orthorhombic SnCd2Te3 in Ama2 by PET-OMat-S (machine-learned potential) → energy of formation -0.29 eV/atom
trigonal MoVN in P3m1, constrained to the TiVN lattice by DFT (PBEsol) → resistivity times mean free path, ρλ (in the basal plane) 6.227 10⁻¹⁶ Ω m², resistivity times mean free path, ρλ (along c) 5.169 10⁻¹⁶ Ω m²
rhombohedral magnesium oxide (MgO) in R3m by optB86b-vdW → theoretical band gap 3.60 eV; vs measured: MgO (Fm-3m): band gap 7.8 eV (direct)
tetragonal BAl4As5 in I-4 by DFT (PBEsol) → transverse speed of sound in a polycrystal 3.467 km/s, elastic Debye temperature 417.7 K
orthorhombic InGa2AlAs4 in Pmm2, under biaxial strain of +1.6% in the (100) plane by M08-HX → theoretical band gap 3.48 eV
tetragonal CuTi2As3 in P-4m2 by HSE06 hybrid DFT → energy of formation -0.63 eV/atom
triclinic Ta5W in P-1 by DFT (PBEsol) → theoretical band gap 0.00 eV
SrNiAuCd in R3m, on the lattice of SrNiAuZn by MACE-MPA-0 (machine-learned potential) → lowest optical phonon at the zone centre (negative if imaginary) 70.94 cm⁻¹
tetragonal Pd2Au2Zn in I4/mmm by r2SCAN meta-GGA → phonon-limited resistivity at 300 K 3.2 μΩ cm
CaSb2S3O in Cm by HSE06 hybrid DFT → energy of formation -1.00 eV/atom
orthorhombic La2SeSCl2 in Pmn21 by DFT (PBEsol) → mean electronic relative permittivity 6.917, long-wavelength refractive index (mean over directions) 2.630
tetragonal Ba2MgTe2I2 in I4/mmm by SevenNet-0 (machine-learned potential) → elastic constant C11 46.80 GPa, elastic constant C12 14.67 GPa, elastic constant C13 15.53 GPa, elastic constant C33 47.40 GPa, elastic constant C44 -3.33 GPa
tetragonal AlLa2 in P4/mmm by DFT (PBEsol) (remark: without LO-TO splitting) → top optical phonon 204 cm-1
triclinic Sr4ZrPb3O12 in P-1, under biaxial strain of +1.6% in the (010) plane by r2SCAN meta-GGA → lattice constant a 5.944 Å, lattice constant b 5.876 Å, lattice constant c 8.451 Å, density 7.063 g/cm³, mean distance to the nearest neighbour 2.216 Å, shortest distance from Sr to its first shell of neighbours 2.509 Å
trigonal SrCaHg2Sn2 in P3m1 by r2SCAN meta-GGA → density of states within about 0.2 eV of the Fermi level 0.134 states/eV per atom, shear modulus (Hill average) 27.49 GPa, Young's modulus (Hill average) 68.45 GPa, elastic constant C11 92.23 GPa, elastic constant C12 42.95 GPa, elastic constant C13 26.29 GPa
monoclinic SrZnTeO5 in C2/c by DFT (PBEsol) → static permittivity 12.4
rhombohedral thorium nitride fluoride (ThNF) in R-3m, +2.25% biaxial strain parallel to (0001), zero out-of-plane strain by SevenNet-0 (machine-learned potential) (remark: without LO-TO splitting) → top optical phonon 565 cm-1
monoclinic NiBi2 in C2/m, P = 0.5 GPa by DFT (PBEsol) → volume 22.8 Å³/atom
rhombohedral MgInAlO4 in R3m by DFT (PBEsol) → elastic constant C13 114.5 GPa, elastic constant C33 265.7 GPa, elastic constant C44 69.63 GPa, Poisson's ratio (Hill average) 0.323, longitudinal speed of sound in a polycrystal 7.239 km/s, transverse speed of sound in a polycrystal 3.702 km/s
rhombohedral LaAuGe2 in R-3m by HSE06 hybrid DFT → lowest optical phonon at the zone centre (negative if imaginary) 92.23 cm⁻¹
rhombohedral B4PAs2Sb in R3m by HSE06 hybrid DFT → lattice constant a 3.415 Å, lattice constant c 33.54 Å, density 5.085 g/cm³, mean distance to the nearest neighbour 2.047 Å, shortest distance from P to its first shell of neighbours 1.927 Å, longest distance from P to its first shell of neighbours 2.065 Å
Fr2Ag3Cl5 in C2/m, on the lattice of Fr2Na3Cl5 by HSE06 hybrid DFT (remark: without LO-TO splitting) → top optical phonon 185 cm-1
C15 HfV2 by r2SCAN meta-GGA → density 9.612 g/cm³, mean distance to the nearest neighbour 2.726 Å, lattice constant a 7.290 Å, mean distance from the Hf site to its 16 nearest neighbours 3.056 Å; vs measured: density 9.3 g/cm³ (Laves C15), a = 7.386 Å (cubic)
Sc4S in R-3m, at 0.5 GPa by r2SCAN meta-GGA → change in volume -0.775 %